compound & space group & case & functional & result \\
\hline
Sn2CaTe3 & No. 71 & - & DD-RSH-CAM & calculated minimum vertical band gap 0.862 eV \\
Mo4Rh8Co3Ni & Cm & - & r²SCAN & net magnetization 0.3 μB per atom \\
MoFeF6 & No. 148 & at the lattice parameters of CuMoF6 & MS-B86bl & calculated energy band gap 0.0 eV \\
D03 AlCu3 & - & -0.5% uniaxial strain parallel to [111] & MS1 & volume 12 Å³/atom \\